DFT results

Within HISS, GaBAs2 (space group P3m1) is found to have a computed widest gap near the Fermi level of 1.024 eV and a computed gap between filled and empty levels of 1.024 eV.
a (001)-oriented Sc2InN surface (space group Cmcm) (film thickness 6.7 Å) was studied in HSE12, where its work function equals 3.2 eV.
Aluminum-site vanadium in D03 Cu3Al (on 1 of 8 sublattice sites) was studied in r2SCAN meta-GGA, where its density of states within about 0.4 eV of the Fermi level equals 0.325 states/eV per atom, its spin polarisation near the Fermi level equals 16.12 % and its largest spin moment on one atom equals 2.269 μB.
Within SG4, Sc4SbTe2S2 (space group C2/m) (remark: doubtful: it includes the strain energy of another functional's geometry) is found to have an energy of mixing from Sc4SbTe4 and Sc4SbS4 in the C2/m structure of 2.599 meV/atom.
Within DFT (PBEsol), PbBiAsO5 (space group P-1) is found to have a mean electronic relative permittivity of 4.765 and a long-wavelength refractive index (mean over directions) of 2.183.
Within DFT-LDA, aluminum-site mercury in H6AlO4I (space group C2/c) (on 1 of 4 sublattice sites) is found to have a net spin moment of the cell of 1 μB and a largest spin moment on one atom of 0.191 μB.
a (110)-oriented HfMoO4 surface (space group I4_1/amd) (film thickness 5.3 Å) was studied in N12, where its electron affinity equals 3.2 eV.
Ca2IrPdZn (space group Imm2) was studied in r2SCAN meta-GGA, where its density of states within about 0.2 eV of the Fermi level equals 0.346 states/eV per atom.
a (100)-oriented YPt5Al2 surface (space group I4/mmm) (film thickness 10.2 Å) was studied in r²SCAN+SOC, where its work function equals 4.5 eV.
The (001) surface of Pb5Se4Te (space group Immm) (10.9 Å film) was studied in BEEF-vdW (remark: doubtful: it includes the strain energy of another functional's geometry), where its surface energy equals 0.5 J/m2.
Rh5Cu (space group C2/m) was studied in BEEF-vdW, where its density of states within about 0.2 eV of the Fermi level equals 1.613 states/eV per atom.
Within DFT-LDA, a (110)-oriented Co2Pd2Ni3 surface (space group Imm2) (film thickness 10.4 Å) is found to have a magnetic moment of 0.9 μB/atom.
Within r²SCANh, arsenic-site antimony in aluminum arsenate (space group P2_1) (on 1 of 8 sublattice sites) is found to have a computed widest gap near the Fermi level of 5.548 eV and a computed gap between filled and empty levels of 5.548 eV.
Within r2SCAN meta-GGA, the (11-20) surface of IrF3 (space group R-3c) (12.4 Å film) is found to have an electron affinity of 6.4 eV.
Within PBEsol+DMFT, Zr2VSe6 (space group R-3) is found to have a largest lasting moment of a d shell in the paramagnet of 1.301 μB, a largest instantaneous moment of a d shell of 2.068 μB and a mass enhancement of the quasiparticles of 2.111.
Selenium-site arsenic (site 5 of 6) in ordered SnS0.5Se1.5 (space group P1) (on 1 of 12 sublattice sites) was studied in SCAN, where its computed gap between filled and empty levels equals 0.000 eV.
Copper-site boron in stannite copper zinc germanium sulfide (on 1 of 8 sublattice sites) was studied in r2SCAN meta-GGA, where its lattice constant a equals 5.297 Å, its lattice constant c equals 10.58 Å, its mean distance from the doped site to its 4 nearest neighbours equals 1.979 Å and its change in volume per atom equals 0.241 %.
A neutral vacancy on the cadmium sublattice in CdZn2S2Te (space group P3m1) (24-atom simulation cell, with respect to the elemental phases) was studied in r²SCAN+D4 (remark: doubtful), where its formation energy equals 3.2 eV.
Within DFT (PBEsol), beryllium-site arsenic in Be2Hf (space group P6/mmm) (on 1 of 24 sublattice sites) is found to have a substitution energy of -2.4 eV.
Within r²SCAN+SOC, a (110)-oriented Ta8Nb surface (space group I4/mmm) (film thickness 7.0 Å) is found to have a density of states within about 0.2 eV of the Fermi level of 1.401 states/eV per atom.
The (10-10) surface of Y3Sb2S (space group P-3m1) (7.2 Å film) was studied in r2SCAN meta-GGA, where its work function equals 3.2 eV.
A neutral titanium-on-indium antisite in Ti3InN2 (space group P6_3/mmc) (48-atom simulation cell, with respect to the elemental phases) was studied in r2SCAN meta-GGA, where its formation energy equals 0.2 eV.
Within DFT (PBEsol), MgLaCuP2 (space group P3m1) is found to have an electron effective mass of 0.47 m_e.
TeAsCl (space group Cmc2_1) was studied in r²SCAN+D3(BJ), where its electron effective mass equals 0.21 m_e.